DFT results

| Formula | Symmetry | System | Theory | Average DOS within approximately ±0.2 eV of the Fermi level [states/eV per atom] | Electron spin polarization in an energy window around E<sub>F</sub> [%] | Maximum local spin moment [Bohr magnetons] |
|---|---|---|---|---|---|---|
| orthorhombic La<sub>2</sub>Co<sub>3</sub> | Cmce | (110) slab, slab thickness = 4.3 Å | DFT-PBEsol | 0.878 | 7.22 | 1.577 |